Computed values

[r²SCAN+rVV10] (-111)-oriented HfF4 surface, reaction Hf(OCH3)3* + F* → Hf vacancy + HfF(OCH3)3(g) at a top Hf atom (originally bonded to 6 F), 1.78 nm² cell (remark: not checked against measurements): E_des(etch product) = 3.70 eV
[r²SCAN+rVV10] α-cristobalite SiO2(101) slab bearing 4.9 single silanols (≡Si-OH) per square nanometer of surface, band of the Si-O stretch of OH bonded to Si (mixed with the bend of OH bonded to Si; motion of the slab's own bonds; the higher in wavenumber of 2 such; 2 modes per cell) at the reacting site after the step Hf-O-H* + SiMe3(NMe2) → Hf-O-SiMe3* + HNMe2 (earlier: HfCl4 binds at O-H and loses Cl as HCl, then H2O replaces the grafted group's Cl with OH, releasing HCl (three times)), 1.6 nm² cell (remark: such values missed their lab check in r2SCAN+rVV10; the product may have lower forms): harmonic wavenumber of the lowest mode in the band = 950 cm⁻¹, harmonic frequency ω of the band's highest-frequency mode = 961 cm⁻¹, band position in the harmonic approximation with the electric vector perpendicular to the surface = 957 cm⁻¹, harmonic wavenumber for an electric field parallel to the surface = 951 cm⁻¹
[PBEsol on HSE06 geometries] GaN, Zn_{Ga}–Li_{Ga} complex, charge -1, spin 1, about Cs symmetry, nucleus: N with 3 Ga at 1.91 to 1.92 Å and 1 Zn at 2.03 Å, 5.32 Å from the atom with the most spin: a_iso(¹⁴N) = 4.47 MHz, ¹⁴N dipolar HFCC A_dip (A∥ = A_iso + 2A_dip) = 2.69 MHz, e²Qq/h (¹⁴N) = -0.20 MHz, spin density integrated over the atom's Voronoi cell = 0.113 electrons
[r²SCAN] amorphous mixed oxide of indium, gallium and zinc in the atomic proportions 3:2:1, O atom (bonded to 1 In, 1 Ga and 1 Zn at 1.82 to 2.14 Å) (the higher in coupling of 2 such), defect-free, quenched sample 6 (remark: such values missed their lab check; a learned potential made the glass; the sign means little, as η is near 1): ¹⁷O quadrupolar coupling constant C_Q = 4.60 MHz, asymmetry ηQ of the quadrupole coupling tensor = 0.93
[rev-vdW-DF2] Ru(Me-amd)2(CO)2 adsorbed on Ru(10-15) precovered with 23.6 B per nm², 1.69 nm² cell, Me-amd: N,N'-dimethylacetamidinate (remark: the search may have missed a lower arrangement of the layer): maximum Ru–C bond distance in the adsorbate = 1.90 Å, maximum C–O bond distance in the adsorbate = 1.33 Å
[r²SCAN] tetragonal rutile SnO2, v_{O}, net spin 1 μB at charge +1 and 0 μB at charge 0 (remark: such energies were too low in their lab check): vertical absorption energy for exciting an electron from the defect at charge 0 to the conduction band = 1.09 eV, vertical emission energy for radiative capture of a hole by the defect in charge state 0 = 0.68 eV
[HSE06 on r²SCAN+rVV10 geometries] tetragonal polymorph of HfO2 (P42/nmc) with 3.12% of its cation sites taken by Ca and 6.25% by Ta, stress-free, one quasi-random Hf29Ta2CaO64 cell (remark: not checked against measurements; the tetragonal cell is distorted, and is tetragonal only on average): HOMO offset relative to the polar orthorhombic Pca2_1 phase, with levels aligned at the anions = -0.05 eV, lowest unoccupied level relative to that of the polar Pca21 phase, aligned at the anions = 0.05 eV
[r²SCAN] amorphous In-Ga-Zn oxide (In:Ga:Zn = 3:1:1), O atom (bonded to 1 In and 3 Ga at 1.93 to 2.41 Å), defect-free, quenched sample 7 (remark: such values missed their lab check; a learned potential made the glass; the sign means little, as η is near 1): ¹⁷O quadrupolar coupling constant C_Q = -2.03 MHz, asymmetry ηQ of the quadrupole coupling tensor = 0.94
[PBEsol] Ru substituting for Ni at the Σ11 (113)[1-10] symmetric tilt grain boundary in fluorite NiSi2, one solute atom per 0.72 nm² (remark: not checked against measurements; the cut leaves faces that lie above the crystal's plain ones): ΔW_sep per solute atom (Rice-Wang), as-cleaved solute site, negative for embrittlement = 0.90 eV
[binary-encounter-Bethe (BEB) theory on G0W0 levels//ωB97X-D3(BJ)] gaseous GeMe3(SMe), name: (methanethiolato)trimethylgermane (remark: not checked against measurements): peak position of the electron-impact ionization cross section = 66 eV
[optB88-vdW//rev-vdW-DF2] CH3CH2OH(ads) → CH2CH2OH(ads) + H(ads) on Rh(111) at a CH2CHCH2 precoverage of 3.0 nm⁻², 1.01 nm² cell (remark: the same calculation in rev-vdW-DF2 missed its lab check on clean surfaces' barriers): Ea from the adsorbed reactant = 1.02 eV, reverse Ea relative to isolated adsorbed products = 0.68 eV
[r²SCAN] Pca2₁ ZrO2 with 6.25% Ca on cation sites, compensated by vacancies on 3.12% of O sites, (111) film at 0% biaxial strain, one quasi-random Zr30Ca2O62 cell, single domain, axis 1 the long one and 3 along the polarization as counted from fluorite (remark: not checked against measurements; the polar phase is strongly distorted): stiffness coefficient C11 = 312 GPa, stiffness coefficient C22 = 399 GPa, stiffness coefficient C33 = 394 GPa, stiffness coefficient C23 = 129 GPa, stiffness coefficient C13 = 101 GPa, stiffness coefficient C12 = 124 GPa
[harmonic transition-state theory on r²SCAN+rVV10//rev-vdW-DF2] the reaction SiH4* → SiH3* + H* on Si-terminated Mo3Si(110) precovered with 17.7 F per nm², 1.35 nm² cell (remark: the same calculation in rev-vdW-DF2 missed its lab check on clean surfaces' barriers; the barrier may be too high, as the path starts above the reactants' lowest state; the surface itself rearranges; the layer rearranges into a higher form than its reference, and a lower one may exist): log₁₀ of the reaction probability per gas-surface collision at 300 °C, without blocking by the layer = -22.7
[optB88-vdW//rev-vdW-DF2] CH3CH2OH(ad) → CH3CH2O(ad) + H(ad) on Cp/Ir(111) (Cp precoverage 1.9 × 10¹⁴ cm⁻²), 1.61 nm² cell (remark: the same calculation in rev-vdW-DF2 missed its lab check on clean surfaces' barriers; the layer has a lower arrangement that the search missed; it binds differently on the clean surface; the clean surface's cell may differ in width): ΔΔE_TS (covered − clean, each vs. gas phase) = 0.00 eV
[r²SCAN] AlTi (P4/mmm), L10 structure, in tension along [100], other stresses relaxed (remark: this method missed its lab check; run without spin, though a magnetic state lies lower at the highest stress; in r2SCAN an instability sets in before the peak; the crystal gives way abruptly): ideal tensile strength (ITS, first local maximum in true stress) = 17.6 GPa
[r²SCAN+rVV10] H–Si(100)(2×1) with one Si–H bond per dimer atom, O atom (bonded to H, and to Si of the surface) of intact adsorbed OH, coverage 0.85 per nm² (remark: a bond of the surface opens): interatomic distance between bonded O and H atoms = 0.96 Å, O–Si bond length to the surface = 1.66 Å, height above the topmost non-hydrogen atom of the adsorbate-free surface = 0.8 Å